HSE06 with spin–orbit coupling run on FeAs2 (Pnnm), holes finished: thermoelectric power at 300 K and a carrier density of 1e+21 cm⁻³ = 82 uV/K
r2SCAN with spin–orbit coupling run on ordered SnTe₀.₂S₀.₈ (C2/m), free holes (remark: The undoped crystal's own electrons and holes change the coefficient by 10 μV/K or more up to 10¹⁹ per cm³ at 300 K, up to 10¹⁹ at 600 K and up to 10²⁰ at 900 K, and the second set's often at heavier doping and lower temperature too. Those values hang on the gap, and on giving electrons and holes the same relaxation time. r2SCAN can close a real gap. HSE06 gives these bands no gap) finished: thermoelectric power at 300 K and a carrier density of 1e+18 cm⁻³ = 9 uV/K
HSE06 with spin–orbit coupling run on SbTe (P3̄m1), free holes finished: thermoelectric power at 300 K and a carrier density of 1e+21 cm⁻³ = 5 uV/K
r2SCAN with spin–orbit coupling run on Sr2SnS3F2 (Pnma), holes finished: thermoelectric power at 300 K and a carrier density of 1e+18 cm⁻³ = 610 uV/K, thermoelectric power at 300 K and a carrier density of 1e+19 cm⁻³ = 413 uV/K, thermoelectric power at 300 K and a carrier density of 1e+20 cm⁻³ = 228 uV/K, thermoelectric power at 300 K and a carrier density of 1e+21 cm⁻³ = 94 uV/K
r2SCAN with spin–orbit coupling run on 14H-SiC, free carriers (electrons) finished: thermoelectric power at 300 K and a carrier density of 1e+18 cm⁻³ = -482 uV/K, thermoelectric power at 300 K and a carrier density of 1e+19 cm⁻³ = -285 uV/K, thermoelectric power at 300 K and a carrier density of 1e+20 cm⁻³ = -109 uV/K, thermoelectric power at 300 K and a carrier density of 1e+21 cm⁻³ = -33 uV/K
r2SCAN with spin–orbit coupling run on BiInS2 (R-3m), electrons (remark: The undoped crystal's own electrons and holes change the coefficient by 10 μV/K or more up to 10²¹ per cm³ at 300 K, up to 10²¹ at 600 K and up to 10²¹ at 900 K, and the second set's often at heavier doping and lower temperature too. Those values hang on the overlap, and on giving electrons and holes the same relaxation time. r2SCAN can close a real gap. HSE06 gives these bands no gap) finished: thermoelectric power at 300 K and a carrier density of 1e+18 cm⁻³ = -1 uV/K, thermoelectric power at 300 K and a carrier density of 1e+19 cm⁻³ = -1 uV/K
HSE06 with spin–orbit coupling run on TlPO₃ (P2₁/c), free carriers (electrons) finished: thermoelectric power at 300 K and a carrier density of 1e+21 cm⁻³ = -22 uV/K
HSE06 with spin–orbit coupling run on Pb₂(C₂O₄)Cl₂ (C2/m), free holes finished: thermoelectric power at 300 K and a carrier density of 1e+18 cm⁻³ = 683 uV/K, thermoelectric power at 300 K and a carrier density of 1e+19 cm⁻³ = 485 uV/K, thermoelectric power at 300 K and a carrier density of 1e+20 cm⁻³ = 291 uV/K, thermoelectric power at 300 K and a carrier density of 1e+21 cm⁻³ = 128 uV/K
HSE06 with spin–orbit coupling run on Sr₅Bi₂OS (P4/mmm), free carriers (electrons) finished: thermoelectric power at 300 K and a carrier density of 1e+18 cm⁻³ = -383 uV/K, thermoelectric power at 300 K and a carrier density of 1e+19 cm⁻³ = -197 uV/K, thermoelectric power at 300 K and a carrier density of 1e+20 cm⁻³ = -66 uV/K, thermoelectric power at 300 K and a carrier density of 1e+21 cm⁻³ = -35 uV/K
hybrid DFT (HSE06) run on Y₂WO₆ (P2₁2₁2₁), free holes (remark: The holes are so heavy that they may hop rather than move in bands, which the calculation assumes) finished: thermoelectric power at 300 K and a carrier density of 1e+18 cm⁻³ = 690 uV/K, thermoelectric power at 300 K and a carrier density of 1e+19 cm⁻³ = 491 uV/K, thermoelectric power at 300 K and a carrier density of 1e+20 cm⁻³ = 294 uV/K, thermoelectric power at 300 K and a carrier density of 1e+21 cm⁻³ = 112 uV/K
r2SCAN with spin–orbit coupling run on Y3Pd2Si3 (Cmcm), holes (remark: The undoped crystal's own electrons and holes change the coefficient by 10 μV/K or more up to 10²¹ per cm³ at 300 K, up to 10²¹ at 600 K and up to 10²¹ at 900 K, and the second set's often at heavier doping and lower temperature too. Those values hang on the overlap, and on giving electrons and holes the same relaxation time. HSE06 gives these bands no gap) finished: thermoelectric power at 300 K and a carrier density of 1e+21 cm⁻³ = 4 uV/K
HSE06 with spin–orbit coupling run on Ta₂NiSe₇ (C2/m), free holes finished: thermoelectric power at 300 K and a carrier density of 1e+18 cm⁻³ = -6 uV/K, thermoelectric power at 300 K and a carrier density of 1e+19 cm⁻³ = -6 uV/K, thermoelectric power at 300 K and a carrier density of 1e+20 cm⁻³ = -4 uV/K, thermoelectric power at 300 K and a carrier density of 1e+21 cm⁻³ = 27 uV/K